Q: What does DD-r2SCAN give for Sr incorporated on the Hf sublattice in m-hafnia (overall spin moment 1 μB when the defect charge is -1, 0 μB when it is -2) (remark: one charge is never the lowest (negative U))?
A: The transition level above valence band (-1/-2) is 1.56 eV and the transition level below conduction band (-1/-2) is 5.02 eV.

Task: estimate the DFT-r2SCAN result for N on O's site in amorphous InGaZnO4 of low density (4.75 g/cm³) (at an O site originally bonded to Ga at 1.86 Å, Ga at 1.89 Å, In at 2.23 Å) (remark: a learned potential made the glass; not checked against measurements, and a related check on crystals missed; one site in one model; includes a lasting rearrangement of the glass).
Answer: transition level above valence band (+1/-1) 0.78 eV

Q: What does r2SCAN with HSE06 band edges give for Fe incorporated on the B sublattice in zinc blende boron nitride (remark: less sure for a partly filled d or f shell; a charge may not be stable; the host's gap may be too narrow; this method missed its lab check)?
A: The transition level above valence band (-1/-2) is 5.75 eV and the transition level below conduction band (-1/-2) is 0.04 eV.

Q: What does HISS give for a vanadium interstitial in diamond cubic silicon in Fd-3m (overall spin moment 3 μB when the defect charge is +2, 4 μB when it is +1) (remark: this level is far from its measurements; this method missed its lab check)?
A: The transition level above valence band (+2/+1) is 0.63 eV and the transition level below conduction band (+2/+1) is 0.80 eV.

Task: estimate the DFT-r2SCAN result for W incorporated on the Hf sublattice in HZO (HfZrO4) in Pc (overall spin moment 2 μB when the defect charge is 0, 3 μB when it is -1) (remark: this method missed its lab check).
Answer: transition level above valence band (0/-1) 4.01 eV and transition level below conduction band (0/-1) 0.46 eV

Task: estimate the DFT-HSE06 result for the O-adatom defect on free-standing monolayer SnSe in the puckered phase (remark: the same atoms are lower as another defect; a charge between them is left out, and may be lower; an unsure charge correction; such values missed their lab check).
Answer: transition level above valence band (+2/0) -0.08 eV, transition level below conduction band (+2/0) 1.68 eV and transition level relative to the vacuum level (+2/0) -4.85 eV

Q: What does r2SCAN with HSE06 band edges + a hydrogenic model with r2SCAN's band mass give for Br incorporated on the Se sublattice in zinc blende ZnSe (remark: the host's gap may be too narrow; this method missed its lab check)?
A: The transition level above valence band (+1/0) is 2.40 eV and the transition level below conduction band (+1/0) is 0.02 eV.

Task: estimate the dielectric-dependent range-separated hybrid r2SCAN result for complex of W_S and an adjacent in-plane V_S in a free-standing 2H-phase WS2 monolayer (remark: such values missed their lab check).
Answer: transition level above valence band (+1/0) 0.82 eV, transition level below conduction band (+1/0) 2.10 eV, transition level relative to the vacuum level (+1/0) -5.61 eV, transition level above valence band (0/-1) 2.11 eV, transition level below conduction band (0/-1) 0.82 eV and transition level relative to the vacuum level (0/-1) -4.32 eV

Q: What does HSE06 + a hydrogenic model with r2SCAN's band mass give for interstitial Na in Zn2SnO4 in P4122 (remark: a lower state may be missing; the host's gap may be too narrow; this method missed its lab check)?
A: The transition level above valence band (+1/0) is 3.30 eV and the transition level below conduction band (+1/0) is 0.03 eV.

Task: estimate the DD-RSH-CAM result for Nb on Ga's site in wurtzite GaN in P63mc (remark: less sure for a partly filled d or f shell).
Answer: transition level above valence band (+2/+1) 2.74 eV, transition level below conduction band (+2/+1) 0.89 eV, transition level above valence band (+1/0) 3.39 eV and transition level below conduction band (+1/0) 0.24 eV

Task: estimate the DFT-HSE06 result for In on Dy's site in Dy2O3 in Ia-3 (on the 8a site with 6 O neighbours at a mean 2.28 Å) (remark: the host's gap may be too narrow; 4f levels left out).
Answer: transition level above valence band (0/-2) 4.92 eV and transition level below conduction band (0/-2) 0.55 eV

Task: estimate the DFT-HSE06 result for S_Mo in free-standing monolayer 2H-MoS2 under 2% biaxial tensile strain (remark: such values missed their lab check).
Answer: transition level above valence band (0/-1) 1.40 eV, transition level below conduction band (0/-1) 0.35 eV and transition level relative to the vacuum level (0/-1) -4.88 eV